| compound | space group | system | method | remark | result |
|---|---|---|---|---|---|
| InHf3N4 | Pm-3m, no. 221 | P_{N} (next to 6 Hf), substitution level 1/16 | r²SCAN | - | DOS near E_F (about ±0.4 eV) 0.258 states/eV per atom |
| D022-TiGa3 | I4/mmm | (100) surface, 7.5 Å film | DFT-LDA | doubtful: it includes the strain energy of another functional's geometry | surface energy σ 1.81 J/m^2 |
| SbBr3 | C2/m, no. 12 | - | HSE06@PBE | - | calculated E_g^dir 2.870 eV |
| Ru3Nb | P4/mmm, no. 123 | Cu_{Ru} (site 2 of 2), -1.6% equibiaxial strain parallel to (001), Cu doping level 8.33% | GGA-PBE | - | DOS near E_F (about ±0.4 eV) 0.936 states/eV per atom |